First-principles data

Within r2SCAN+rVV10, GaAl2Sb3 (Cc) (at 600 K) is found to have an upper cut-off frequency enclosing 50% of the integrated spectral thermal conductivity κ(ω) for 100 nm grains of 55 cm⁻¹ and an upper cut-off frequency enclosing 90% of the integrated spectral thermal conductivity κ(ω) for 100 nm grains of 109 cm⁻¹.
SnSeS (No. 12) (temp. 300 K) was studied in r2SCAN+rVV10, where its upper cut-off frequency enclosing 50% of the integrated spectral thermal conductivity κ(ω) for 100 nm grains equals 68 cm⁻¹ and its upper cut-off frequency enclosing 90% of the integrated spectral thermal conductivity κ(ω) for 100 nm grains equals 122 cm⁻¹.
Within r²SCAN, SnZrSr2O6 (No. 14) (temp. 600 K) is found to have an upper cut-off frequency enclosing 50% of the integrated spectral thermal conductivity κ(ω) for 100 nm grains of 73 cm⁻¹ and an upper cut-off frequency enclosing 90% of the integrated spectral thermal conductivity κ(ω) for 100 nm grains of 342 cm⁻¹.
AgBi2RuO6 (R3) (at 300 K) was studied in r²SCAN, where its upper cut-off frequency enclosing 50% of the integrated spectral thermal conductivity κ(ω) for 100 nm grains equals 36 cm⁻¹ and its upper cut-off frequency enclosing 90% of the integrated spectral thermal conductivity κ(ω) for 100 nm grains equals 248 cm⁻¹.
Bi2HoO4Cl (No. 123) (temp. 300 K) was studied in r²SCAN, where its upper cut-off frequency enclosing 50% of the integrated spectral thermal conductivity κ(ω) for 100 nm grains equals 74 cm⁻¹ and its upper cut-off frequency enclosing 90% of the integrated spectral thermal conductivity κ(ω) for 100 nm grains equals 335 cm⁻¹.
Within r²SCAN, CdGeAsP (No. 9) (temp. 600 K) is found to have an upper cut-off frequency enclosing 50% of the integrated spectral thermal conductivity κ(ω) for 100 nm grains of 46 cm⁻¹ and an upper cut-off frequency enclosing 90% of the integrated spectral thermal conductivity κ(ω) for 100 nm grains of 124 cm⁻¹.
Within r2SCAN+U, Mo2CaO4 (No. 227) (temp. 300 K) is found to have an upper cut-off frequency enclosing 50% of the integrated spectral thermal conductivity κ(ω) for 100 nm grains of 83 cm⁻¹ and an upper cut-off frequency enclosing 90% of the integrated spectral thermal conductivity κ(ω) for 100 nm grains of 207 cm⁻¹.
Within r²SCAN, zircon-type VHoO4 (temp. 600 K) is found to have an upper cut-off frequency enclosing 50% of the integrated spectral thermal conductivity κ(ω) for 100 nm grains of 73 cm⁻¹ and an upper cut-off frequency enclosing 90% of the integrated spectral thermal conductivity κ(ω) for 100 nm grains of 322 cm⁻¹.